Simulation summary

crystal & symmetry & theory & average volume per atom [Å3/atom] \\
\hline
tetragonal MgSc3Pt2 & P4/mmm & PET-OMat-S (machine-learned potential) & 19.5 \\
monoclinic TeAsI & P2_1/m & PET-OMat-S+D3(BJ) (machine-learned potential) & 32.0 \\
Mg4SeSTe2 & P1 & r²SCAN & 28.7 \\
rhombohedral Au4In3Sn3Sb2 & R3m & r²SCAN & 25.1 \\